First-principles data

At the r2SCAN+rVV10 level, monoclinic Ba2GeAs2 (P21/c, No. 14) (at 300 K) shows a phonon frequency below which 50% of the heat is carried for a grain size of 100 nm of 40 cm-1 and a phonon frequency below which 90% of the heat is carried for a grain size of 100 nm of 86 cm-1.
At the r2SCAN+rVV10 level, monoclinic Rb2GeS3 (C2/m, No. 12) (at 300 K) shows a phonon frequency below which 50% of the heat is carried for a grain size of 100 nm of 34 cm-1 and a phonon frequency below which 90% of the heat is carried for a grain size of 100 nm of 91 cm-1.
According to DFT-r2SCAN, orthorhombic CoPS (Pbca, No. 61) (at 300 K) has a phonon frequency below which 50% of the heat is carried for a grain size of 100 nm of 166 cm-1 and a phonon frequency below which 90% of the heat is carried for a grain size of 100 nm of 272 cm-1.
At the r2SCAN+U+rVV10 level, cubic MnRb2Cl6 (Fm-3m, No. 225) (at 300 K) shows a phonon frequency below which 50% of the heat is carried for a grain size of 100 nm of 41 cm-1 and a phonon frequency below which 90% of the heat is carried for a grain size of 100 nm of 80 cm-1.
At the r2SCAN+rVV10 level, tetragonal In2CuPSe2 (I-4m2, No. 119) (at 300 K) shows a phonon frequency below which 50% of the heat is carried for a grain size of 100 nm of 50 cm-1 and a phonon frequency below which 90% of the heat is carried for a grain size of 100 nm of 98 cm-1.
At the DFT-r2SCAN level, marcasite-type FeSe2 (at 300 K) shows a phonon frequency below which 50% of the heat is carried for a grain size of 100 nm of 134 cm-1 and a phonon frequency below which 90% of the heat is carried for a grain size of 100 nm of 213 cm-1.
According to DFT-r2SCAN, Ba2InNbO6 (Fm-3m) (at 600 K) has a phonon frequency below which 50% of the heat is carried for a grain size of 100 nm of 114 cm-1 and a phonon frequency below which 90% of the heat is carried for a grain size of 100 nm of 265 cm-1.
At the DFT-r2SCAN level, Pr3UO6Cl3 (P63/m) (at 300 K) shows a phonon frequency below which 50% of the heat is carried for a grain size of 100 nm of 55 cm-1 and a phonon frequency below which 90% of the heat is carried for a grain size of 100 nm of 410 cm-1.
At the DFT-r2SCAN level, La3NiInS7 (P63) (at 300 K) shows a phonon frequency below which 50% of the heat is carried for a grain size of 100 nm of 36 cm-1 and a phonon frequency below which 90% of the heat is carried for a grain size of 100 nm of 101 cm-1.
At the r2SCAN+U level, triclinic BaCr2P4O14 (P-1, No. 2) (at 600 K) shows a phonon frequency below which 50% of the heat is carried for a grain size of 100 nm of 97 cm-1 and a phonon frequency below which 90% of the heat is carried for a grain size of 100 nm of 369 cm-1.
According to DFT-r2SCAN, orthorhombic AlAsO4 (Cmmm, No. 65) (at 300 K) has a phonon frequency below which 50% of the heat is carried for a grain size of 100 nm of 209 cm-1 and a phonon frequency below which 90% of the heat is carried for a grain size of 100 nm of 450 cm-1.
At the DFT-r2SCAN level, SrCa4S5 (C2/m) (at 600 K) shows a phonon frequency below which 50% of the heat is carried for a grain size of 100 nm of 100 cm-1 and a phonon frequency below which 90% of the heat is carried for a grain size of 100 nm of 198 cm-1.